Simulation summary

Calculations on the etch step (*O)3SiF + HCl(g) → (*O)2SiClF + *OH (HCl breaking the Si-O back bond) on amorphous SiO$_2$ with a free OH density of 1.4 nm⁻² (central Si with r(Si–F) = 1.58 Å and r(Si–O) = 1.62, 1.64, 1.66 Å before reaction, scissile bond 1.66 Å, A$_{cell}$ = 1.45 nm²) with HSE06-D3(BJ)//r2SCAN+rVV10 with a ωB97M-V cluster correction (remark: not checked against measurements; one patch of a glass that a learned potential made; one site of one small amorphous model; the surface is metastable, as it has a lower form) yield an adsorption energy before reaction (negative if bound) of -0.31 eV and a reaction energy (from the separated reactants to the product) of -1.16 eV.

With B2GP-PLYP-D3(BJ)//ωB97X-D3(BJ), we obtain for the gas-phase dissociative ionization e⁻ + AuMe3 → AuMe2⁺ + CH3 + 2 e⁻ (remark: not checked against measurements) a thermochemical threshold energy at 0 K of 9.03 eV.

With collision-limit rate theory on ωB97M-V//ωB97X-D3(BJ), we obtain for the gas-phase conversion of IrCl(CO)$_3$ to Ir(HCOO)(CO)$_3$ via protonolysis by HCOOH with release of HCl (remark: this method missed its lab check on rates; no saddle was found, and the real rate may be far lower; a second search found a slower path, over a saddle) a log10 of an upper bound on the rate constant in cm³ molecule⁻¹ s⁻¹ (100 °C, high-pressure limit) of -16.7, a log10 of an upper bound on the rate constant in cm³ molecule⁻¹ s⁻¹ (200 °C, high-pressure limit) of -15.4, a log10 of an upper bound on the rate constant in cm³ molecule⁻¹ s⁻¹ (300 °C, high-pressure limit) of -14.5 and a log10 of an upper bound on the rate constant in cm³ molecule⁻¹ s⁻¹ (400 °C, high-pressure limit) of -13.9.

Calculations on the reaction [C4H9S]* + W(CO)6 → [C4H9S]W(CO)5* + CO at a full inhibitor layer of butanethiol (bound by BuSH → C4H9S* + ½ H2; 5.6 per nm²) on bare TiN(100) surface (1.78 nm² surface unit cell) with optB88-vdW//r2SCAN+rVV10 (remark: not checked against measurements; from a constrained structure, not a true saddle; the reference layer relaxed to a lower form) yield a transition-state energy (relative to the separated reactants) of 4.83 eV.